Simulation summary

[RPBE on rescaled r2SCAN geometries] Cu in Fm-3m, cleavage along a (111) plane doped with Ni at Cu sites, 4.52 Ni per nm² or 1 per 4 primitive cells of the plane, neutral cell, cut between atomic planes 2.06 Å apart (remark: not checked against measurements): change in the rigid work of separation per Ni atom (from the pure crystal's) = 0.26 eV, peak traction (in rigid separation, estimated at r2SCAN's peak opening) = 18.9 GPa, relative change in the peak traction (from the pure crystal's, estimated at r2SCAN's peak opening) = 9.0 %
[r2SCAN+rVV10 on r2SCAN geometries] Al in Fm-3m, cleavage along a (111) plane doped with Ni at Al sites, 3.63 Ni per nm² or 1 per 4 primitive cells of the plane, neutral cell, cut between atomic planes 2.30 Å apart (remark: not checked against measurements): change in the rigid work of separation per Ni atom (from the pure crystal's) = 0.48 eV, peak traction (in rigid separation, estimated at r2SCAN's peak opening) = 16.4 GPa, relative change in the peak traction (from the pure crystal's, estimated at r2SCAN's peak opening) = 17.3 %
[r2SCAN+rVV10 on rescaled PBEsol geometries] Fe in Im-3m, cleavage along a (110) plane doped with Ni at Fe sites, 4.55 Ni per nm² or 1 per 4 primitive cells of the plane, neutral cell, cut between atomic planes 1.97 Å apart (remark: not checked against measurements): change in the rigid work of separation per Ni atom (from the pure crystal's) = -0.17 eV, peak traction (in rigid separation, estimated at PBEsol's peak opening) = 34.8 GPa, relative change in the peak traction (from the pure crystal's, estimated at PBEsol's peak opening) = -0.5 %